Calculated properties

r²SCAN predicts that Br interstitial migration in TaN (tantalum nitride) (space group P$\bar{6}$2m) (at rest Br takes a site of N and pushes that atom out, at the highest saddle for diffusion in three dimensions, Br next to 5 Ta and 4 N, host N displaced off the lattice sites) has a closest Br-Ta contact of 2.26 Å, a closest Br-N contact of 2.35 Å, a Br–vacancy distance (vacancy on the nearest ideal N site) of 1.32 Å and a jump length λ of the bromine atom of 2.47 Å.